DFT results

DFT (r2SCAN) gives LaNi3Pt2 [Cmmm] a magnetisation of 0.20 T and a spin polarisation at Fermi level of -49 %.
r2SCAN+U gives MnPtGeO6 [P-31c] a Curie temperature of 37 K, a mean field temperature of 47 K, a Curie Weiss temperature of 47 K, a magnon bandwidth of 12 meV, a spin wave stiffness of 32 meV Å² and an exchange stiffness of 0.44 pJ/m.